Simulation summary

[rVV10] CaMgZn2Ga (I-4m2): volume per atom = 21 Å3/atom
[r2SCAN+D3(BJ)] monoclinic bismuth sulfobromide (BiSBr) (No. 11), (100)-plane biaxial strain: +1.6%, cell clamped out of plane: softest optical mode frequency at q = 0 (negative if unstable) = 37.29 1/cm